monoclinic CaMg5AlGa (C2/c, monoclinic)
functional: PET-OMat-S (machine-learned potential)
bulk modulus: 37 GPa

monoclinic CoNi4 (C2/m, monoclinic)
functional: MEAM (force field)
bulk modulus: 199 GPa

Sn2Sb2Se5 (P-3m1)
functional: rVV10
bulk modulus: 42 GPa

PtTa2Te6 (C2/m)
functional: rVV10
bulk modulus: 34 GPa